Relaxed structures from a DFT study of Mg on Si's site at the Si core of the basal 90° Shockley partial in SiC (P63mc)

They can include metastable forms and reference structures, such as a clean host or a free molecule. Learned potentials proposed many of the starting structures, and made any amorphous part.

The defect in the dipole's cell (C448MgSi447), relaxed in r2SCAN:
896
Lattice="19.5304 -20.1947 -1.4829 17.7455 20.1947 1.5496 0 0 12.3107" pbc="T T T"
C 7.011 -2.978 -0.084
Si 5.334 -2.252 -0.103
C 19.104 -17.97 -0.028
Si 20.903 -17.344 -0.032
C 20.983 -15.451 -0.009
C 15.69 -15.424 -0.008
Si 17.465 -14.8 -0.004
Si 22.777 -14.826 -0.003
C 17.499 -12.908 0.015
C 22.814 -12.922 0.022
Si 15.738 -12.273 0.018
Si 21.042 -12.285 0.021
Si 26.388 -12.313 0.044
C 10.428 -10.412 0.026
C 15.735 -10.396 0.035
C 21.05 -10.393 0.039
C 26.399 -10.398 0.049
Si 13.963 -9.776 0.035
Si 19.272 -9.759 0.041
Si 24.619 -9.745 0.046
C 8.647 -7.949 0.005
Si 10.419 -7.354 0.038
C 31.825 -5.325 0.033
Si 6.935 -4.85 -0.033
Si 28.181 -4.589 0.028
C 33.762 -2.816 0.006
C 28.186 -2.613 -0.005
Si 31.998 -2.166 -0.002
C 13.939 -7.899 0.052
C 19.247 -7.864 0.059
C 24.616 -7.832 0.06
C 29.979 -7.836 0.052
Si 15.695 -7.257 0.06
Si 21.022 -7.229 0.062
Si 26.402 -7.176 0.06
C 10.411 -5.506 0.062
C 15.641 -5.375 0.084
C 20.962 -5.34 0.082
C 26.39 -5.266 0.075
Si 12.138 -4.817 0.084
Si 17.39 -4.728 0.087
Si 22.735 -4.686 0.08
C 12.082 -2.933 0.131
C 17.272 -2.835 0.109
C 22.585 -2.792 0.121
Si 15.479 -2.219 0.121
Si 20.784 -2.192 0.113
Si 26.189 -2.095 0.111
C 15.254 -0.334 0.148
C 20.589 -0.302 0.119
Si 18.776 0.323 0.117
Si 10.32 -2.406 0.156
Si 13.428 0.279 0.195
Si 24.061 0.373 0.18
C 25.854 -0.21 0.282
C 9.896 -0.573 0.452
C 8.309 -0.557 1.1
C 29.63 -0.199 1.336
C 4.439 -2.874 1.448
Si 7.89 -2.39 1.441
C 2.929 -0.317 1.415
Si 4.759 0.294 1.366
C 4.937 2.184 1.43
Si 6.778 2.769 1.438
Si 18.246 -17.332 1.513
C 23.656 -15.472 1.532
C 18.327 -15.442 1.531
Si 14.834 -14.774 1.534
Si 20.111 -14.811 1.534
Si 7.766 -7.347 1.538
C 7.779 -5.492 1.521
C 31.01 -2.763 1.537
Si 2.716 -2.213 1.452
Si 34.683 -2.19 1.536
Si 29.21 -2.067 1.5
C 34.887 -0.293 1.506
Si 36.688 0.333 1.51
Si 31.417 0.382 1.452
C 31.592 2.273 1.514
Si 33.365 2.883 1.523
Si 28.166 3.027 1.542
C 6.819 4.676 1.493
C 28.179 4.874 1.549
Si 29.948 5.457 1.548
C 12.209 9.774 1.549
Si 10.431 10.433 1.543
Si 15.776 10.406 1.549
C 15.802 12.309 1.529
C 21.1 12.286 1.533
Si 17.585 12.931 1.527
Si 22.871 12.89 1.535
Si 12.245 12.967 1.529
C 17.648 14.825 1.506
C 22.909 14.766 1.511
Si 14.108 15.479 1.508
Si 19.437 15.452 1.501
C 19.558 17.35 1.471
Si 17.815 17.994 1.474
C 14.856 -12.894 1.553
C 20.15 -12.914 1.556
C 25.487 -12.947 1.575
Si 13.092 -12.268 1.555
Si 18.384 -12.281 1.558
Si 23.712 -12.293 1.566
C 13.087 -10.404 1.57
C 18.387 -10.395 1.576
C 23.724 -10.39 1.581
Si 11.313 -9.803 1.568
Si 16.613 -9.763 1.577
Si 21.943 -9.752 1.581
Si 27.291 -9.749 1.591
C 11.3 -7.943 1.578
C 16.585 -7.875 1.596
C 21.927 -7.85 1.598
C 27.298 -7.825 1.597
Si 13.053 -7.296 1.593
Si 18.351 -7.242 1.601
Si 23.708 -7.205 1.599
Si 29.081 -7.177 1.587
C 13.017 -5.423 1.619
C 18.29 -5.355 1.622
C 23.665 -5.305 1.616
C 29.099 -5.242 1.575
Si 9.542 -4.915 1.602
Si 14.75 -4.751 1.627
Si 20.05 -4.713 1.624
Si 30.928 -4.668 1.564
Si 25.45 -4.639 1.616
C 19.918 -2.82 1.648
Si 18.119 -2.203 1.65
C 10.51 2.085 1.647
C 15.938 2.202 1.645
C 21.247 2.231 1.638
C 26.432 2.399 1.638
Si 12.304 2.769 1.645
Si 17.701 2.837 1.634
Si 22.981 2.882 1.636
C 12.237 4.671 1.602
C 17.615 4.726 1.607
C 22.918 4.767 1.607
Si 8.627 5.287 1.56
Si 14.021 5.33 1.601
Si 19.378 5.366 1.602
Si 24.655 5.446 1.597
C 8.636 7.217 1.553
C 13.993 7.238 1.577
C 19.34 7.259 1.58
C 24.64 7.312 1.579
C 29.954 7.323 1.564
Si 12.204 7.862 1.568
Si 17.558 7.88 1.576
Si 22.865 7.902 1.578
Si 28.18 7.928 1.567
C 17.551 9.771 1.556
C 22.855 9.772 1.562
Si 21.087 10.4 1.555
Si 26.396 10.385 1.566
C 9.557 -3.086 1.666
C 14.648 -2.859 1.658
C 25.355 -2.738 1.677
Si 12.866 -2.26 1.679
Si 23.482 -2.165 1.651
C 17.921 -0.316 1.659
C 23.218 -0.277 1.697
Si 16.107 0.309 1.676
Si 21.419 0.337 1.666
C 12.577 -0.377 1.762
Si 10.705 0.187 1.891
Si 26.618 0.548 1.865
Si 7.493 0.208 2.747
Si 28.826 0.543 2.827
C 5.619 -0.359 2.876
Si 20.901 -17.345 3.047
Si 6.935 -4.85 3.045
C 7.012 -2.978 2.993
Si 5.334 -2.252 2.975
C 32.237 -0.267 3.003
Si 2.073 0.322 2.965
Si 34.035 0.348 3.036
C 7.685 2.105 2.967
C 2.239 2.213 2.986
Si 4.056 2.827 2.978
Si 5.93 5.333 3.033
C 14.984 14.837 3.049
C 20.291 14.809 3.045
Si 22.071 15.424 3.041
Si 16.784 15.463 3.043
C 16.906 17.362 3.021
C 19.099 -17.97 3.051
C 20.982 -15.452 3.069
C 15.687 -15.426 3.069
Si 17.463 -14.801 3.073
Si 22.776 -14.826 3.074
C 17.497 -12.909 3.093
C 22.813 -12.922 3.099
Si 15.736 -12.274 3.094
Si 21.042 -12.285 3.098
Si 26.388 -12.315 3.121
C 10.428 -10.414 3.104
C 15.734 -10.397 3.112
C 21.051 -10.391 3.116
C 26.398 -10.4 3.126
Si 13.962 -9.777 3.113
Si 19.272 -9.759 3.118
Si 24.619 -9.746 3.124
C 8.647 -7.949 3.083
C 13.939 -7.9 3.13
C 19.248 -7.864 3.136
C 24.615 -7.83 3.137
C 29.977 -7.832 3.126
Si 10.419 -7.354 3.116
Si 15.695 -7.258 3.138
Si 21.022 -7.229 3.14
Si 26.401 -7.179 3.137
C 10.411 -5.506 3.139
C 26.384 -5.261 3.147
C 31.819 -5.322 3.105
Si 28.179 -4.585 3.109
C 33.742 -2.814 3.075
C 28.174 -2.605 3.078
Si 31.97 -2.161 3.063
C 34.206 2.238 3.059
C 29.01 2.393 3.054
Si 9.545 2.693 3.138
Si 30.768 2.945 3.056
C 9.528 4.625 3.117
C 14.936 4.709 3.146
C 20.274 4.74 3.146
C 25.541 4.842 3.133
C 30.812 4.817 3.08
Si 11.321 5.296 3.131
Si 16.709 5.353 3.141
Si 22.025 5.387 3.14
Si 27.296 5.474 3.095
C 11.311 7.218 3.109
C 16.672 7.251 3.118
C 21.994 7.272 3.12
C 27.293 7.332 3.104
Si 9.53 7.863 3.093
Si 14.885 7.871 3.113
Si 20.217 7.886 3.117
Si 25.518 7.921 3.113
C 9.537 9.783 3.081
C 14.884 9.77 3.092
C 20.207 9.769 3.097
C 25.511 9.779 3.106
Si 13.106 10.413 3.086
Si 18.438 10.404 3.091
Si 23.736 10.391 3.098
C 13.132 12.323 3.07
C 18.459 12.3 3.07
C 23.739 12.262 3.079
Si 14.923 12.941 3.066
Si 20.234 12.92 3.068
C 15.64 -5.375 3.161
C 20.964 -5.338 3.159
Si 12.138 -4.817 3.162
Si 17.389 -4.727 3.164
Si 22.737 -4.692 3.162
C 12.082 -2.933 3.209
C 17.267 -2.834 3.187
C 22.61 -2.798 3.187
Si 10.32 -2.406 3.234
Si 15.477 -2.219 3.199
Si 20.784 -2.191 3.186
Si 26.22 -2.081 3.193
C 15.255 -0.333 3.225
C 20.57 -0.303 3.2
Si 18.767 0.322 3.197
Si 24.035 0.37 3.247
C 13.246 2.17 3.197
C 18.603 2.216 3.177
C 23.862 2.265 3.18
Si 15.02 2.817 3.18
Si 20.353 2.852 3.171
Si 25.56 2.981 3.162
C 25.829 -0.216 3.349
Si 13.428 0.279 3.273
C 9.897 -0.573 3.53
C 8.309 -0.557 4.178
C 29.614 -0.205 4.409
Si 4.76 0.294 4.444
C 4.439 -2.874 4.526
Si 7.89 -2.39 4.519
Si 2.716 -2.213 4.53
C 2.931 -0.317 4.493
Si 31.397 0.384 4.517
C 4.938 2.184 4.508
Si 6.778 2.769 4.516
C 19.559 17.35 4.549
C 18.004 19.892 4.532
Si 18.242 -17.332 4.591
C 23.656 -15.472 4.609
C 18.324 -15.442 4.609
Si 14.832 -14.775 4.61
Si 20.11 -14.812 4.611
C 14.855 -12.895 4.63
C 20.149 -12.914 4.633
Si 13.091 -12.27 4.632
Si 18.383 -12.282 4.635
Si 23.712 -12.294 4.644
C 13.086 -10.406 4.648
Si 11.313 -9.804 4.645
Si 7.767 -7.347 4.616
C 7.779 -5.493 4.599
C 29.097 -5.245 4.648
Si 30.925 -4.669 4.639
C 31.003 -2.765 4.609
Si 34.674 -2.19 4.607
Si 29.202 -2.074 4.589
C 34.863 -0.291 4.587
Si 36.678 0.334 4.589
C 31.584 2.272 4.588
Si 33.359 2.882 4.597
Si 28.162 3.027 4.601
C 6.819 4.676 4.571
C 28.178 4.872 4.623
Si 8.627 5.287 4.637
Si 29.947 5.455 4.62
C 8.635 7.216 4.631
C 29.953 7.321 4.64
Si 12.204 7.862 4.646
Si 28.179 7.925 4.644
C 12.208 9.774 4.627
C 17.552 9.771 4.634
C 22.856 9.77 4.639
Si 10.43 10.434 4.619
Si 15.777 10.406 4.628
Si 21.088 10.4 4.633
Si 26.397 10.384 4.644
C 15.803 12.308 4.608
C 21.1 12.285 4.611
Si 17.586 12.931 4.605
Si 22.871 12.89 4.613
Si 12.244 12.969 4.605
C 17.649 14.824 4.585
C 22.909 14.765 4.589
Si 14.103 15.48 4.582
Si 19.438 15.452 4.579
Si 17.817 17.995 4.552
C 25.487 -12.947 4.653
C 18.386 -10.395 4.653
C 23.724 -10.391 4.658
Si 16.613 -9.764 4.655
Si 21.942 -9.753 4.659
Si 27.291 -9.75 4.668
C 11.301 -7.944 4.655
C 16.585 -7.876 4.673
C 21.926 -7.851 4.676
C 27.298 -7.827 4.672
Si 13.053 -7.296 4.67
Si 18.35 -7.242 4.678
Si 23.707 -7.207 4.681
Si 29.081 -7.179 4.662
C 13.017 -5.424 4.696
C 18.29 -5.356 4.698
C 23.662 -5.309 4.698
Si 9.542 -4.915 4.679
Si 14.75 -4.751 4.705
Si 20.05 -4.714 4.703
Si 25.447 -4.649 4.697
C 9.557 -3.086 4.744
C 14.648 -2.859 4.736
C 19.919 -2.82 4.72
C 25.35 -2.747 4.7
Si 18.119 -2.203 4.725
Si 23.476 -2.171 4.732
C 17.919 -0.315 4.741
Si 21.403 0.337 4.742
C 10.51 2.085 4.725
C 15.938 2.202 4.724
C 21.244 2.231 4.714
C 26.425 2.402 4.697
Si 12.304 2.769 4.723
Si 17.7 2.837 4.713
Si 22.977 2.884 4.708
C 12.237 4.671 4.68
C 17.614 4.726 4.685
C 22.918 4.768 4.682
Si 14.021 5.33 4.679
Si 19.377 5.366 4.681
Si 24.657 5.442 4.668
C 13.993 7.238 4.654
C 19.339 7.259 4.659
C 24.642 7.308 4.655
Si 17.558 7.879 4.654
Si 22.866 7.9 4.655
Si 12.866 -2.26 4.758
C 12.577 -0.377 4.839
C 23.198 -0.281 4.765
Si 16.107 0.308 4.756
Si 26.594 0.554 4.906
Si 10.706 0.187 4.968
Si 7.493 0.208 5.825
Si 28.78 0.55 5.867
C 5.62 -0.359 5.954
Si 2.073 0.322 6.04
C 7.685 2.105 6.045
C 19.1 -17.97 6.126
Si 20.901 -17.345 6.123
C 20.982 -15.452 6.146
C 15.683 -15.425 6.148
Si 6.935 -4.85 6.123
C 7.012 -2.978 6.071
C 33.746 -2.808 6.145
Si 5.335 -2.252 6.052
Si 31.974 -2.166 6.133
C 32.184 -0.263 6.092
Si 34.019 0.352 6.122
C 2.239 2.213 6.062
C 34.195 2.239 6.138
C 29.005 2.386 6.12
Si 4.056 2.827 6.055
Si 30.762 2.946 6.122
Si 5.93 5.333 6.111
C 13.131 12.325 6.146
C 18.459 12.3 6.148
Si 14.922 12.942 6.143
Si 20.235 12.92 6.146
C 14.981 14.84 6.123
C 20.291 14.808 6.123
Si 22.072 15.424 6.119
Si 16.782 15.464 6.119
C 16.9 17.364 6.094
Si 17.462 -14.8 6.151
Si 22.776 -14.826 6.152
C 17.496 -12.909 6.17
C 22.813 -12.922 6.177
Si 15.735 -12.276 6.172
Si 21.041 -12.286 6.176
Si 26.388 -12.314 6.2
C 10.428 -10.414 6.181
C 15.734 -10.398 6.19
C 21.05 -10.393 6.193
C 26.399 -10.399 6.204
Si 13.962 -9.777 6.19
Si 19.272 -9.76 6.196
Si 24.618 -9.747 6.202
C 8.648 -7.95 6.161
C 13.939 -7.9 6.207
C 19.246 -7.865 6.213
C 24.613 -7.835 6.215
C 29.978 -7.837 6.2
Si 10.42 -7.354 6.193
Si 15.695 -7.258 6.215
Si 21.021 -7.231 6.219
Si 26.4 -7.182 6.215
C 10.411 -5.506 6.217
C 15.641 -5.375 6.239
C 20.961 -5.341 6.236
C 26.385 -5.274 6.22
C 31.82 -5.32 6.179
Si 12.138 -4.817 6.239
Si 17.39 -4.727 6.242
Si 22.733 -4.691 6.247
Si 28.175 -4.598 6.189
C 28.169 -2.622 6.159
Si 9.545 2.693 6.216
Si 25.559 2.992 6.215
C 9.528 4.625 6.195
C 14.936 4.709 6.224
C 20.275 4.739 6.224
C 25.542 4.843 6.209
C 30.809 4.815 6.156
Si 11.321 5.296 6.209
Si 16.709 5.353 6.219
Si 22.027 5.388 6.218
Si 27.3 5.467 6.173
C 11.311 7.217 6.186
C 16.672 7.251 6.196
C 21.995 7.272 6.197
C 27.296 7.325 6.183
Si 9.53 7.863 6.17
Si 14.885 7.871 6.19
Si 20.218 7.886 6.194
Si 25.519 7.917 6.191
C 9.537 9.783 6.158
C 14.884 9.77 6.17
C 20.208 9.769 6.175
C 25.512 9.775 6.184
Si 13.106 10.413 6.163
Si 18.438 10.404 6.169
Si 23.737 10.389 6.176
C 23.74 12.261 6.157
C 12.082 -2.933 6.287
C 17.272 -2.835 6.265
C 22.585 -2.795 6.259
Si 10.32 -2.406 6.311
Si 15.479 -2.219 6.277
Si 20.781 -2.192 6.261
Si 26.178 -2.13 6.271
C 15.255 -0.334 6.304
C 20.577 -0.302 6.286
Si 18.77 0.322 6.28
Si 23.993 0.375 6.307
C 13.246 2.17 6.275
C 18.605 2.216 6.256
C 23.862 2.271 6.254
Si 15.02 2.817 6.258
Si 20.355 2.851 6.251
C 25.791 -0.23 6.378
Si 13.428 0.279 6.351
C 9.897 -0.573 6.607
C 8.309 -0.557 7.256
C 29.402 -0.197 7.533
Si 4.76 0.294 7.521
C 4.438 -2.874 7.603
Si 7.89 -2.39 7.597
Si 2.715 -2.213 7.607
C 2.931 -0.317 7.569
Si 31.394 0.413 7.62
C 4.938 2.184 7.585
Si 6.778 2.769 7.593
C 6.82 4.676 7.648
C 19.557 17.35 7.626
Si 17.814 17.995 7.628
C 18.005 19.892 7.605
Si 18.246 -17.332 7.667
C 23.656 -15.472 7.686
C 18.326 -15.442 7.686
Si 14.833 -14.777 7.692
Si 20.111 -14.811 7.689
C 14.853 -12.897 7.709
C 20.149 -12.914 7.71
C 25.487 -12.947 7.731
Si 13.091 -12.269 7.71
Si 18.383 -12.282 7.712
Si 23.712 -12.294 7.722
C 13.086 -10.405 7.724
C 18.386 -10.395 7.73
C 23.724 -10.391 7.737
Si 11.313 -9.803 7.723
Si 16.613 -9.764 7.732
Si 21.94 -9.756 7.737
Si 27.29 -9.745 7.748
C 11.301 -7.944 7.732
Si 7.766 -7.348 7.693
Si 13.053 -7.296 7.748
Si 29.083 -7.182 7.736
C 7.779 -5.493 7.676
C 29.105 -5.265 7.716
Si 30.925 -4.664 7.712
C 25.248 -2.815 7.662
C 31.033 -2.748 7.664
Si 34.674 -2.189 7.683
Si 29.212 -2.127 7.685
C 34.873 -0.291 7.654
Si 36.683 0.333 7.661
C 31.566 2.284 7.672
Si 33.36 2.887 7.678
Si 28.172 3.006 7.672
C 28.179 4.852 7.706
Si 8.627 5.287 7.715
Si 24.661 5.438 7.75
Si 29.946 5.45 7.699
C 8.636 7.217 7.709
C 13.993 7.238 7.732
C 19.34 7.259 7.736
C 24.643 7.305 7.733
C 29.952 7.316 7.719
Si 12.204 7.862 7.723
Si 17.558 7.88 7.732
Si 22.867 7.899 7.733
Si 28.18 7.925 7.722
C 12.209 9.774 7.704
C 17.551 9.771 7.711
C 22.857 9.769 7.717
Si 10.43 10.433 7.695
Si 15.777 10.406 7.705
Si 21.088 10.399 7.71
Si 26.397 10.384 7.721
C 15.802 12.309 7.685
C 21.101 12.285 7.689
Si 17.585 12.931 7.682
Si 22.872 12.889 7.69
Si 12.243 12.969 7.681
C 17.647 14.825 7.661
C 22.909 14.765 7.667
Si 14.102 15.483 7.657
Si 19.437 15.453 7.656
C 16.585 -7.876 7.751
C 21.921 -7.859 7.754
C 27.297 -7.822 7.752
Si 18.35 -7.243 7.756
Si 23.702 -7.213 7.759
C 13.017 -5.424 7.774
C 18.29 -5.356 7.776
C 23.65 -5.331 7.777
Si 9.542 -4.915 7.757
Si 14.751 -4.752 7.782
Si 20.051 -4.715 7.781
Si 25.427 -4.635 7.76
C 9.557 -3.086 7.821
C 14.649 -2.859 7.814
C 19.927 -2.821 7.803
Si 12.867 -2.26 7.835
Si 18.124 -2.204 7.806
Si 23.504 -2.19 7.798
C 17.921 -0.316 7.82
Si 16.108 0.308 7.834
Si 21.427 0.336 7.831
C 10.51 2.085 7.803
C 15.939 2.201 7.802
C 21.252 2.231 7.794
C 26.439 2.392 7.755
Si 12.304 2.769 7.801
Si 17.701 2.837 7.791
Si 22.982 2.891 7.791
C 12.237 4.671 7.758
C 17.615 4.726 7.763
C 22.92 4.771 7.76
Si 14.021 5.33 7.756
Si 19.378 5.366 7.759
C 12.577 -0.377 7.917
C 23.242 -0.278 7.863
Si 26.355 0.584 7.894
Si 10.705 0.186 8.046
Si 7.493 0.208 8.903
C 5.62 -0.359 9.031
C 7.011 -2.978 9.149
Si 5.334 -2.252 9.13
Si 2.074 0.322 9.117
Si 29.027 0.561 9.137
C 7.685 2.105 9.122
C 2.24 2.213 9.139
Si 4.056 2.827 9.133
C 19.102 -17.97 9.203
Si 20.902 -17.344 9.2
C 20.983 -15.452 9.224
C 15.688 -15.424 9.226
Si 17.465 -14.799 9.229
Si 22.777 -14.826 9.229
C 17.498 -12.908 9.248
C 8.647 -7.949 9.238
Si 6.935 -4.85 9.2
C 33.748 -2.81 9.228
C 28.43 -2.719 9.232
Si 31.977 -2.168 9.217
C 32.221 -0.263 9.152
Si 34.038 0.35 9.187
C 34.2 2.24 9.213
C 28.977 2.373 9.232
Si 30.773 2.95 9.227
C 30.802 4.813 9.24
Si 5.93 5.333 9.189
Si 9.53 7.865 9.248
C 9.537 9.785 9.236
C 14.884 9.771 9.247
Si 13.105 10.414 9.24
Si 18.438 10.404 9.246
C 13.13 12.326 9.223
C 18.459 12.3 9.225
C 23.74 12.261 9.234
Si 14.92 12.943 9.22
Si 20.235 12.92 9.223
C 14.98 14.842 9.2
C 20.291 14.809 9.2
Si 22.071 15.424 9.196
Si 16.781 15.465 9.196
C 16.9 17.364 9.171
C 22.813 -12.922 9.255
Si 15.737 -12.274 9.251
Si 21.041 -12.286 9.254
Si 26.389 -12.313 9.277
C 10.428 -10.413 9.258
C 15.734 -10.397 9.267
C 21.049 -10.395 9.272
C 26.399 -10.399 9.282
Si 13.963 -9.777 9.268
Si 19.272 -9.76 9.273
Si 24.621 -9.744 9.28
C 13.939 -7.9 9.285
C 19.246 -7.866 9.292
C 24.617 -7.832 9.293
C 29.977 -7.833 9.281
Si 10.419 -7.354 9.271
Si 15.695 -7.258 9.293
Si 21.02 -7.231 9.296
Si 26.4 -7.156 9.294
C 10.411 -5.506 9.295
C 15.641 -5.375 9.316
C 20.96 -5.342 9.315
C 31.818 -5.317 9.257
C 26.39 -5.236 9.305
Si 12.138 -4.817 9.317
Si 17.39 -4.728 9.32
Si 22.737 -4.698 9.32
Si 28.224 -4.585 9.267
C 17.272 -2.835 9.343
C 22.617 -2.802 9.346
Si 20.801 -2.196 9.343
Mg 26.341 -2.168 9.348
C 18.608 2.215 9.333
C 23.868 2.286 9.335
Si 9.545 2.693 9.293
Si 15.02 2.817 9.336
Si 20.358 2.852 9.329
Si 25.577 2.975 9.344
C 9.528 4.625 9.272
C 14.936 4.709 9.301
C 20.277 4.739 9.302
C 25.551 4.833 9.286
Si 11.32 5.296 9.287
Si 16.709 5.353 9.297
Si 22.028 5.387 9.297
Si 27.302 5.47 9.253
C 11.311 7.218 9.264
C 16.672 7.252 9.274
C 21.996 7.272 9.275
C 27.296 7.328 9.258
Si 14.885 7.872 9.268
Si 20.218 7.886 9.272
Si 25.52 7.918 9.268
C 20.208 9.769 9.252
C 25.512 9.776 9.261
Si 23.737 10.389 9.253
C 12.082 -2.933 9.364
Si 10.32 -2.406 9.389
Si 15.48 -2.219 9.354
C 15.255 -0.334 9.382
C 20.585 -0.305 9.362
Si 13.428 0.279 9.429
Si 18.776 0.321 9.356
Si 24.085 0.404 9.401
C 13.246 2.17 9.352
C 26.011 -0.052 9.499
C 9.896 -0.573 9.685
C 8.309 -0.557 10.333
C 2.93 -0.317 10.647
C 29.67 -0.224 10.625
Si 4.759 0.294 10.599
Si 18.249 -17.331 10.746
C 4.438 -2.874 10.681
Si 7.89 -2.39 10.674
Si 2.715 -2.213 10.685
Si 29.266 -2.122 10.737
C 34.878 -0.291 10.73
Si 36.685 0.333 10.738
Si 31.459 0.386 10.711
C 4.937 2.184 10.663
Si 6.778 2.769 10.671
C 6.82 4.676 10.726
C 17.647 14.825 10.739
C 22.909 14.765 10.744
Si 14.102 15.482 10.736
Si 19.437 15.453 10.734
C 19.557 17.35 10.703
Si 17.814 17.995 10.705
C 18.005 19.892 10.681
C 23.656 -15.472 10.764
C 18.328 -15.441 10.764
Si 14.836 -14.772 10.77
Si 20.112 -14.811 10.767
C 14.857 -12.892 10.787
C 20.15 -12.914 10.789
C 25.487 -12.947 10.808
Si 13.093 -12.266 10.79
Si 18.384 -12.281 10.791
Si 23.712 -12.293 10.799
C 13.087 -10.403 10.803
C 18.386 -10.395 10.809
C 23.724 -10.39 10.814
Si 11.313 -9.803 10.8
Si 16.613 -9.764 10.81
Si 21.941 -9.755 10.814
Si 27.291 -9.744 10.823
C 11.3 -7.943 10.81
C 16.585 -7.876 10.829
C 21.923 -7.856 10.831
C 27.298 -7.82 10.828
Si 7.766 -7.347 10.771
Si 13.053 -7.296 10.826
Si 18.35 -7.242 10.834
Si 23.704 -7.209 10.833
Si 29.084 -7.18 10.824
C 7.779 -5.492 10.754
C 23.654 -5.325 10.85
C 29.111 -5.263 10.818
Si 9.542 -4.915 10.835
Si 30.937 -4.672 10.803
C 31.062 -2.77 10.794
Si 34.678 -2.19 10.765
C 31.589 2.275 10.751
Si 33.368 2.887 10.758
Si 28.16 3.044 10.808
C 12.237 4.671 10.835
C 17.615 4.726 10.84
C 22.922 4.77 10.84
C 28.183 4.881 10.785
Si 8.627 5.288 10.793
Si 14.021 5.331 10.834
Si 19.378 5.366 10.836
Si 24.662 5.438 10.829
Si 29.949 5.461 10.787
C 8.636 7.218 10.786
C 13.993 7.238 10.81
C 19.34 7.259 10.814
C 24.644 7.306 10.809
C 29.955 7.325 10.798
Si 12.204 7.863 10.801
Si 17.558 7.88 10.809
Si 22.868 7.899 10.811
Si 28.18 7.927 10.8
C 12.208 9.775 10.782
C 17.551 9.771 10.789
C 22.857 9.769 10.795
Si 10.43 10.435 10.774
Si 15.776 10.407 10.782
Si 21.088 10.399 10.788
Si 26.397 10.384 10.799
C 15.802 12.309 10.762
C 21.1 12.285 10.766
Si 17.585 12.932 10.76
Si 22.871 12.889 10.768
Si 12.241 12.971 10.758
C 13.017 -5.424 10.852
C 18.29 -5.356 10.855
Si 14.751 -4.752 10.86
Si 20.051 -4.715 10.858
Si 25.429 -4.618 10.87
C 9.557 -3.086 10.899
C 14.648 -2.859 10.891
C 19.927 -2.821 10.879
Si 12.866 -2.26 10.912
Si 18.125 -2.204 10.881
Si 23.507 -2.188 10.903
C 17.922 -0.317 10.895
C 23.272 -0.279 10.923
Si 16.108 0.308 10.91
Si 21.443 0.338 10.893
C 10.51 2.085 10.88
C 15.939 2.202 10.879
C 21.255 2.231 10.87
C 26.437 2.439 10.902
Si 12.304 2.769 10.878
Si 17.702 2.837 10.867
Si 22.986 2.887 10.874
C 25.247 -2.797 11.034
C 12.576 -0.377 10.995
Si 10.705 0.186 11.124
Si 26.644 0.594 11.127
Si 7.492 0.208 11.98
C 5.619 -0.359 12.109
Si 28.842 0.553 12.095
C 32.261 -0.269 12.247
Si 2.074 0.322 12.195
C 7.685 2.105 12.2
C 2.24 2.213 12.217
Si 4.056 2.827 12.21
Si 34.052 0.348 12.275
C 34.209 2.239 12.292
C 29.021 2.402 12.3
Si 30.775 2.951 12.302
C 30.815 4.821 12.316
Si 5.93 5.333 12.266
Si 27.296 5.478 12.335
C 11.311 7.218 12.342
C 27.295 7.334 12.337
Si 9.53 7.865 12.326
Si 14.885 7.872 12.345
Si 20.218 7.886 12.349
Si 25.518 7.919 12.347
C 9.537 9.786 12.314
C 14.884 9.771 12.325
C 20.207 9.77 12.33
C 25.51 9.777 12.339
Si 13.105 10.414 12.318
Si 18.438 10.404 12.324
Si 23.736 10.39 12.331
C 13.129 12.327 12.301
C 18.459 12.3 12.302
C 23.739 12.262 12.312
Si 14.921 12.942 12.298
Si 20.234 12.92 12.301
C 14.98 14.84 12.279
C 20.291 14.809 12.278
Si 22.071 15.424 12.274
Si 16.782 15.464 12.274
C 16.902 17.363 12.25
C 13.246 2.17 12.43
C 18.607 2.216 12.409
C 23.868 2.27 12.418
Si 9.545 2.693 12.371
Si 15.02 2.817 12.413
Si 20.357 2.851 12.404
Si 25.561 2.996 12.422
C 9.528 4.626 12.35
C 14.936 4.709 12.379
C 20.276 4.739 12.379
C 25.54 4.852 12.376
Si 11.32 5.296 12.364
Si 16.709 5.353 12.374
Si 22.028 5.388 12.375
C 16.672 7.252 12.351
C 21.996 7.273 12.353
C 18.006 19.892 13.76
